First-principles data

Compound  Space group  Case  Functional  Remark  Result
single Nb atom on free-standing graphene with an N-doped divacancy (4 rim C atoms replaced by N)  -  -  RPBE on r2SCAN+rVV10 geometries  the same calculation in r2SCAN+rVV10 missed its lab check  binding energy at the most stable site, relative to the free atom (positive = bound) 7.00 eV; saddle-point energy for passing through, measured from the free-atom limit -6.08 eV; energy relative to an adatom on the pristine sheet at its deepest site -6.27 eV; transition-state energy for passing through the sheet, relative to an adatom on the pristine sheet -5.35 eV
atomic Si (one atom) on free-standing graphene with a single-ring hexavacancy lined by 6 N atoms in place of its rim carbons  -  -  HSE06-D3(BJ) on r2SCAN+rVV10 geometries  barely checked against measurements  binding energy at the most stable site (relative to the free atom, positive if bound) 5.01 eV
single O atom interacting with a perfect free-standing graphene monolayer  -  -  HSE06-D3(BJ) on r2SCAN+rVV10 geometries  barely checked against measurements  binding energy at the most stable site (relative to the free atom, positive if bound) 1.60 eV; energy relative to ½ O2 (at its deepest site) 1.08 eV
Cu single atom on suspended monolayer h-BN containing a four-atom vacancy cluster (B + 3 nearest neighbours)  -  -  RPBE on r2SCAN+rVV10 geometries  the same calculation in r2SCAN+rVV10 missed its lab check  binding energy at the most stable site, relative to the free atom (positive = bound) 0.95 eV; energy relative to an adatom on the pristine sheet at its deepest site -1.07 eV
Cu  Fm-3m  Mo-O pair (Mo on Cu's site and interstitial O), 108-site supercell, 4.12 Å apart, sharing 1 host neighbour, O beside 6 Cu  DFT-r2SCAN  not checked against measurements  binding energy of the complex (positive if association is favoured) 0.060 eV
one Ni atom on a free-standing 1H-WSe₂ sheet missing one complete WSe_6 trigonal prism  -  -  rev-vdW-DF2 on r2SCAN+rVV10 geometries  the same calculation in r2SCAN+rVV10 missed its lab check; the empty opening is metastable  binding energy at the most stable site, relative to the free atom (positive = bound) 5.04 eV; energy relative to an adatom on the pristine sheet at its deepest site -2.27 eV
one Mo atom on free-standing monolayer 1H-WS2 with a vacancy of one W and three of its S neighbours (cut from the upper face)  -  -  HSE06+rVV10 on r2SCAN+rVV10 geometries  the same calculation in r2SCAN+rVV10 missed its lab check  binding energy at the most stable site, relative to the free atom (positive = bound) 7.42 eV; energy relative to an adatom on the pristine sheet at its deepest site -6.62 eV
one Ag atom on suspended single-layer 1H-MoS₂ with two vertically aligned S vacancies, one per face  -  -  rev-vdW-DF2 on r2SCAN+rVV10 geometries  the same calculation in r2SCAN+rVV10 missed its lab check  binding energy at the most stable site, relative to the free atom (positive = bound) 2.13 eV; saddle-point energy for passing through, measured from the free-atom limit 2.08 eV; energy relative to an adatom on the pristine sheet at its deepest site -1.42 eV; transition-state energy for passing through the sheet, relative to an adatom on the pristine sheet 2.79 eV
aluminum (Al)  Fm3̄m  Ti_Al-H_i pair, supercell of 108 sites, pair distance 4.32 Å, 1 shared host neighbour, H with 4 neighbouring Al  PBEsol on rescaled r2SCAN geometries  not checked against measurements; takes r2SCAN's k-mesh correction, which is too large for this functional; may not be converged with the k-mesh  binding energy of the complex (positive if association is favoured) -0.023 eV
rhodium (Rh)  Fm3̄m  Al_Rh-O_i pair, 108-site cell, d_pair = 3.22 Å, 2 host neighbors in common, CN(O–Rh) = 4  PBEsol on rescaled r2SCAN geometries  not checked against measurements; the interaction reaches far, so further shells and periodic images may matter  binding energy of the complex (positive if association is favoured) -0.036 eV
single Nb atom on S-deficient freestanding monolayer GaS, one S atom removed from the top surface  -  -  r2SCAN+rVV10  this method missed its lab check; the atom pulls one of the sheet's from its place  binding energy at the most stable site, relative to the free atom (positive = bound) 5.31 eV; saddle-point energy for passing through, measured from the free-atom limit -2.20 eV; most favourable site energy per Nb atom relative to bulk Nb 1.45 eV; transition-state energy of through-layer migration, bulk niobium as reference 4.57 eV; energy relative to an adatom on the pristine sheet at its deepest site -3.95 eV; transition-state energy for passing through the sheet, relative to an adatom on the pristine sheet -0.84 eV
one Pd atom on defect-free freestanding single-layer 1H-MoTe₂  -  -  r2SCAN+rVV10  this method missed its lab check  binding energy at the most stable site, relative to the free atom (positive = bound) 2.87 eV; saddle-point energy for passing through, measured from the free-atom limit -1.84 eV; most favourable site energy per Pd atom relative to bulk Pd 1.57 eV; transition-state energy of through-layer migration, bulk palladium as reference 2.60 eV
one Mn atom on free-standing graphene with a divacancy whose 4 rim atoms are alternately substituted by N and O  -  -  RPBE on r2SCAN+rVV10 geometries  the same calculation in r2SCAN+rVV10 missed its lab check  binding energy at the most stable site, relative to the free atom (positive = bound) 1.95 eV; saddle-point energy for passing through, measured from the free-atom limit -1.64 eV; energy relative to an adatom on the pristine sheet at its deepest site -2.18 eV; transition-state energy for passing through the sheet, relative to an adatom on the pristine sheet -1.88 eV
iridium (Ir)  Fm3̄m  Al_Ir-H_i pair, 108-site cell, d_pair = 1.83 Å, 3 host neighbors in common, CN(H–Ir) = 3  DFT-r2SCAN  not checked against measurements  binding energy of the complex (positive if association is favoured) -0.033 eV
CuAl2  I4/mcm  H-O pair (interstitial H and interstitial O), θ phase structure, 96-site supercell, 1.04 Å apart, sharing 2 host neighbours, H beside 3 Al, O beside 3 Al  PBEsol on rescaled r2SCAN geometries  not checked against measurements  binding energy of the complex (positive if association is favoured) -1.550 eV
one Sr atom on free-standing monolayer 1H-MoS2 with a vacancy of one Mo and all its six S neighbours  -  -  rev-vdW-DF2 on r2SCAN+rVV10 geometries  the same calculation in r2SCAN+rVV10 missed its lab check; the empty opening is metastable  binding energy at the most stable site, relative to the free atom (positive = bound) 5.18 eV; saddle-point energy for passing through, measured from the free-atom limit -4.16 eV; energy relative to an adatom on the pristine sheet at its deepest site -3.99 eV; transition-state energy for passing through the sheet, relative to an adatom on the pristine sheet -2.97 eV
Ag single atom on a free-standing 1H-WSe₂ monolayer with a single O-for-Se substitution in the top Se layer  -  -  HSE06+rVV10 on r2SCAN+rVV10 geometries  the same calculation in r2SCAN+rVV10 missed its lab check  binding energy at the most stable site, relative to the free atom (positive = bound) 0.66 eV; saddle-point energy for passing through, measured from the free-atom limit 3.62 eV; energy relative to an adatom on the pristine sheet at its deepest site -0.05 eV; transition-state energy for passing through the sheet, relative to an adatom on the pristine sheet 4.23 eV
one Al atom on free-standing monolayer 1H-MoS2 with one S vacancy in the upper face, at 2% biaxial tension  -  -  r2SCAN+rVV10  this method missed its lab check  binding energy at the most stable site, relative to the free atom (positive = bound) 3.19 eV; saddle-point energy for passing through, measured from the free-atom limit -0.04 eV; most favourable site energy per Al atom relative to bulk Al 0.55 eV; transition-state energy of through-layer migration, bulk aluminum as reference 3.69 eV; energy relative to an adatom on the pristine sheet at its deepest site -1.30 eV; transition-state energy for passing through the sheet, relative to an adatom on the pristine sheet 1.85 eV
one W atom on defect-free freestanding single-layer 1H-WS₂  -  -  rev-vdW-DF2 on r2SCAN+rVV10 geometries  the same calculation in r2SCAN+rVV10 missed its lab check; a lower state that displaces an atom of the sheet isn't counted  binding energy at the most stable site, relative to the free atom (positive = bound) 2.33 eV
1H-MoS₂ monolayer, free-standing, with two side-by-side S vacancies in the upper S plane and one Cu atom  -  -  r2SCAN+rVV10  this method missed its lab check  binding energy at the most stable site, relative to the free atom (positive = bound) 3.32 eV; saddle-point energy for passing through, measured from the free-atom limit 0.40 eV; most favourable site energy per Cu atom relative to bulk Cu 0.82 eV; transition-state energy of through-layer migration, bulk copper as reference 4.54 eV; energy relative to an adatom on the pristine sheet at its deepest site -1.54 eV; transition-state energy for passing through the sheet, relative to an adatom on the pristine sheet 2.18 eV
one Li atom on free-standing monolayer InSe with one Se vacancy in the upper face  -  -  RPBE on r2SCAN+rVV10 geometries  the same calculation in r2SCAN+rVV10 missed its lab check  binding energy at the most stable site, relative to the free atom (positive = bound) 2.08 eV; saddle-point energy for passing through, measured from the free-atom limit -0.87 eV; energy relative to an adatom on the pristine sheet at its deepest site -0.64 eV; transition-state energy for passing through the sheet, relative to an adatom on the pristine sheet 0.56 eV
one Ni atom on unsupported monolayer 1H-MoS₂ with a 21.8° tilt boundary of pentagon-heptagon pairs, S-S bonded  -  -  r2SCAN+rVV10  this method missed its lab check  binding energy at the most stable site, relative to the free atom (positive = bound) 5.74 eV; saddle-point energy for passing through, measured from the free-atom limit -4.30 eV; most favourable site energy per Ni atom relative to bulk Ni -0.89 eV; transition-state energy of through-layer migration, bulk nickel as reference 0.55 eV; energy relative to an adatom on the pristine sheet at its deepest site -2.46 eV; transition-state energy for passing through the sheet, relative to an adatom on the pristine sheet -1.02 eV
lone K atom on a substrate-free pristine 1T-HfS₂ single layer  -  -  HSE06+rVV10 on r2SCAN+rVV10 geometries  the same calculation in r2SCAN+rVV10 missed its lab check  binding energy at the most stable site, relative to the free atom (positive = bound) 2.66 eV
single Mn atom on freestanding monolayer h-BN with a divacancy  -  -  RPBE on r2SCAN+rVV10 geometries  the same calculation in r2SCAN+rVV10 missed its lab check  binding energy at the most stable site, relative to the free atom (positive = bound) 6.07 eV; saddle-point energy for passing through, measured from the free-atom limit -5.94 eV; energy relative to an adatom on the pristine sheet at its deepest site -6.14 eV; transition-state energy for passing through the sheet, relative to an adatom on the pristine sheet -6.02 eV